First-principles data

r²SCAN+rVV10 run on FeSi2 (space group P4/mmm), Bi substituting for Si, 1 in 16 finished: density of states within about 0.4 eV of the Fermi energy = 0.270 states/eV per atom, spin polarization near EF = 24.72 %, total spin moment per cell = 3.11 Bohr magnetons, maximum local spin moment = 1.028 Bohr magnetons
GGA-PBEsol run on B20 PdAl, substitutional cadmium on the aluminum site, 1 in 16 finished: density of states within about 0.4 eV of the Fermi energy = 0.304 states/eV per atom
GGA-PBEsol run on titanium nitride Ti3N (space group P6322), neutral titanium monovacancy, 24-atom cell finished: density of states within about 0.4 eV of the Fermi energy = 0.919 states/eV per atom
GGA-PBEsol run on ZrIr (space group P21/m) finished: density of states within about 0.4 eV of the Fermi energy = 0.452 states/eV per atom
HSE run on scandium zinc selenide Sc6ZnSe5 (space group C2/m), neutral selenium monovacancy (site 1 of 3), 36-atom cell finished: density of states within about 0.4 eV of the Fermi energy = 0.324 states/eV per atom
r²SCAN run on Ca2Zn3In intermetallic (space group Cm), substitutional gallium on the indium site, 1 in 4 finished: density of states within about 0.4 eV of the Fermi energy = 0.437 states/eV per atom
HSE run on zirconium ruthenium silicide ZrRu2Si2 (space group I4/mmm) finished: density of states within about 0.4 eV of the Fermi energy = 0.268 states/eV per atom, G_VRH = 99.65 GPa, polycrystalline Young's modulus (Hill) = 258.2 GPa, elastic stiffness coefficient c11 = 344.1 GPa, elastic stiffness coefficient c12 = 158.7 GPa, elastic stiffness coefficient c13 = 136.3 GPa
vdW-DF3-opt1 run on Pt3NiCuAl3 intermetallic (space group R3) finished: density of states within about 0.4 eV of the Fermi energy = 0.419 states/eV per atom
HSE run on MgRh2Al intermetallic (space group Fm-3m) (remark: doubtful) finished: density of states within about 0.4 eV of the Fermi energy = 0.260 states/eV per atom
r²SCAN+rVV10+SOC run on La2NiCuGe4 (space group C2), Pb substituting for Ge (site 2 of 4), 1 in 16 finished: density of states within about 0.4 eV of the Fermi energy = 0.339 states/eV per atom
SOGGA run on Sc3RuAl2 intermetallic (space group P4/mmm) finished: density of states within about 0.4 eV of the Fermi energy = 0.393 states/eV per atom
GGA-PBEsol run on Ag4Zn8Ga intermetallic (space group Pmm2), substitutional cadmium on the silver site (site 3 of 4), 12.5% Cd finished: density of states within about 0.4 eV of the Fermi energy = 0.267 states/eV per atom
r²SCAN+SOC run on SnGe (space group P-1), Al substituting for Sn (site 2 of 3), 1 in 12 finished: density of states within about 0.4 eV of the Fermi energy = 0.173 states/eV per atom
r²SCAN+D3(BJ) run on TaWMo5 (space group I4mm) finished: density of states within about 0.4 eV of the Fermi energy = 0.448 states/eV per atom
GGA-PBEsol run on Pd18Tl2In25 intermetallic (space group R3m), far pair finished: density of states within about 0.4 eV of the Fermi energy = 0.275 states/eV per atom, pair interaction energy (negative = attractive) = 0.007 eV
N12 run on BaSrCoWO6 (space group F-43m), neutral strontium monovacancy, 40-atom cell (remark: not the ground state) finished: density of states within about 0.4 eV of the Fermi energy = 0.516 states/eV per atom, spin polarization near EF = -22.30 %, total spin moment per cell = 5.907 Bohr magnetons, maximum local spin moment = 1.361 Bohr magnetons